Simulation summary

| formula | space group | case | theory | remark | substitution energy [eV] |
|---|---|---|---|---|---|
| ordered Sn₀.₃₇₅Ge₀.₃₇₅Si₀.₂₅ | Pm, No. 6 | Sb incorporated on the Sn sublattice (Sb_Sn) (next to 1 Ge, 1 Si and 2 Sn), 1-in-12 replacement | LDA | doubtful: it includes the strain energy of another functional's geometry | 0.21 |
| RuAl3 | P42/mnm | In substituting for Al (9-fold site), 1 in 24 | HSE06 | doubtful: it includes the strain energy of another functional's geometry | 0.81 |
| MgV₂O₄ | I4₁/amd, No. 141 | Al incorporated on the Mg sublattice (Al_Mg), 1-in-4 replacement | PBEsol | not the ground state | 0.28 |
| BaCu3O4 | Cmmm | Co substituting for Cu (site 2 of 2), 1 in 12 | PBEsol | doubtful | -0.34 |